Within r²SCAN, a Ga atom (bonded to 4 O at 1.83 to 1.92 Å) in amorphous InGaZnO4 of low density (5.24 g/cm³) (defect-free, quenched sample 6) (remark: such values missed their lab check; a learned potential made the glass; the sign means little, as η is near 1) is found to have a NQCC C_Q for Ga-71 of 13.2 MHz and an asymmetry parameter of the nuclear quadrupole interaction of 0.93.